- MnIn6Cl8 (space group R-3): r²SCAN+U+rVV10 shifted to the HSE06 gap onset of direct absorption at 1 per μm 3.14 eV, calculated onset above band gap 0.02 eV, onset of direct absorption at 10 per μm 3.18 eV, direct absorption at 589 nm 0.00 per μm, efficiency of an ideal solar cell 0.5 μm thick by direct absorption 3.1 %
- orthorhombic GaCmO3 (space group Pnma): HSE06 calculated least direct gap 4.94 eV, calculated band gap with spin-orbit coupling 4.37 eV
- orthorhombic Zr2Co3 (space group Fdd2): r²SCAN resistivity times mean free path along worst axis 40.6 ×10⁻¹⁶ Ω m²
- cubic PdPtCuGa (space group F-43m): r²SCAN states at the Fermi level 0.40 per eV per atom
- monoclinic C15H10CsNO4 (space group P2_1): r²SCAN+rVV10 formation energy -0.36 eV/atom
- orthorhombic C7H16N2O (space group P2_12_12): r²SCAN+rVV10 electron mass (along c) 0.94 m_e, electron mass (along b) 1.0 m_e, electron mass (along a) 3.3 m_e
- orthorhombic Sr2Al6O11 (space group Pnnm): r²SCAN electrons per atom (filled shells, Al 3p) 0.7, band centre from the valence band top (filled shells, Al 3p) -3.41 eV, electrons per atom (filled shells, O 2p) 5.2, band centre from the valence band top (filled shells, O 2p) -2.30 eV
- monoclinic NbV5Ga6 (space group P2/m): r²SCAN states at the Fermi level per eV per atom of its element (Nb 4d) 0.51, states at the Fermi level per eV per atom of its element (V 3d) 0.85, states at the Fermi level per eV per atom of its element (Ga 4s) 0.028, states at the Fermi level per eV per atom of its element (Ga 4p) 0.14
- orthorhombic Sc5ZrPt6 (space group Immm): r²SCAN colour CIELAB (L*) 77, colour CIELAB (a*) -6, colour CIELAB (b*) 46, colour CIELAB (C*) 47
- rhombohedral Pm6TeO12 (space group R-3): r²SCAN hole mass (in the ab plane) 2.9 m_e, hole mass (along c) 11 m_e
- cubic NdIrSi (space group P2_13): r²SCAN formation energy -1.06 eV/atom
- monoclinic Sr2Pt2Al (space group C2/c): r²SCAN volume 23.8 Å³/atom
- monoclinic C13H18BrNO2 (space group P2_1): r²SCAN+rVV10 shifted to the HSE06 gap refractive index at 589 nm (at 12° from a) 1.65, refractive index at 589 nm (along b) 1.72, refractive index at 589 nm (at 19° from c) 1.77
- rhombohedral TlSbTe2 (space group R-3m): r²SCAN+rVV10 electron mass (in the ab plane) 0.13 m_e, electron mass (along c) 0.14 m_e
- monoclinic NaLiPu2Br8 (space group P2/m): r²SCAN+U net magnetic moment 0.00 μB/atom
- trigonal FeIrBr6 (space group P-31c), Ir-193 Mossbauer data: r²SCAN+rVV10 isomer shift against Ir metal (Ir) -1.82 mm/s
- orthorhombic RbBaGaTe3 (space group Cmcm): r²SCAN+rVV10 electrons per atom (filled shells, Rb 4p) 6.0, band centre from the valence band top (filled shells, Rb 4p) -11.01 eV, electrons per atom (filled shells, Ba 5p) 6.0, band centre from the valence band top (filled shells, Ba 5p) -12.93 eV, electrons per atom (filled shells, Ga 4s) 1.2, band centre from the valence band top (filled shells, Ga 4s) -6.49 eV
- triclinic C6H4O2NCl (space group P-1): r²SCAN+rVV10 field gradient Vzz (N) -9.48 ×10²¹ V/m², field gradient's asymmetry (N) 0.16, quadrupole coupling size (N) 4.68 MHz, highest NQR line (N) 3.70 MHz, field gradient Vzz (Cl) 33.9 ×10²¹ V/m², field gradient's asymmetry (Cl) 0.17
- InGaWO6 (space group P-31c): r²SCAN bulk over shear modulus 2.34, longitudinal sound speed 6.15 km/s, transverse sound speed 3.21 km/s, mean sound speed 3.59 km/s, Debye temperature 475 K, minimum lattice thermal conductivity 1.4 W/(m K)
- tetragonal CuCr2PaO8 (space group I-4m2): r²SCAN+U electron mass (in the ab plane) 3.5 m_e, electron mass (along c) 0.91 m_e
- hexagonal Sr2Ge (space group P6_3/mmc): r²SCAN plasma frequency 0.79 eV, rms Fermi velocity 4.21 ×10⁵ m/s, resistivity times mean free path 353 ×10⁻¹⁶ Ω m², lowest plasma frequency 0.74 eV, highest plasma frequency 0.89 eV, resistivity times mean free path along best axis 314 ×10⁻¹⁶ Ω m²
- tetragonal La4ScPd15 (space group P4/mmm): r²SCAN electrons per atom (filled shells, Pd 4d) 9.3, band centre from the Fermi level (filled shells, Pd 4d) -2.69 eV
- orthorhombic CaY2O4 (space group Cmcm): r²SCAN field gradient Vzz (Ca) 3.82 ×10²¹ V/m², field gradient's asymmetry (Ca) 0.63, quadrupole coupling size (Ca) 3.76 MHz, highest NQR line (Ca) 0.773 MHz, field gradient Vzz (Y) -6.15 ×10²¹ V/m², field gradient's asymmetry (Y) 0.71
- monoclinic AgGaSeS (space group Cc): r²SCAN mean Bader charge (Ag) 0.40 e, mean Bader charge (Ga) 1.21 e, mean Bader charge (Se) -0.73 e, mean Bader charge (S) -0.88 e